Calculated properties

Q: What does MACE-MPA-0 (machine-learned potential) give for Pd2AgZn6 (P-62m)?
A: The G_Hill is 21.46 GPa, the isotropic Young's modulus in the Voigt–Reuss–Hill (VRH) scheme is 59.88 GPa, the C11 is 145.9 GPa, the C12 is 103.7 GPa, the C13 is 58.51 GPa and the C33 is 134.8 GPa.

Task: estimate the MACE-MPA-0 (machine-learned potential) result for CuAuIn2 (P4/mmm) (pressurized to 10 GPa) (remark: without LO-TO splitting).
Answer: highest phonon wavenumber at q = 0 (without LO–TO splitting) 210 cm-1

Task: estimate the PET-MAD-S 1.6 (machine-learned potential) result for HfAsSb (P4/nmm) (remark: without LO-TO splitting).
Answer: highest phonon wavenumber at q = 0 (without LO–TO splitting) 212 cm-1

Task: estimate the DFT (PBEsol) result for InBi (P4/nmm).
Answer: lowest q = 0 optical phonon frequency ν_opt (minus sign if imaginary) 40.15 cm-1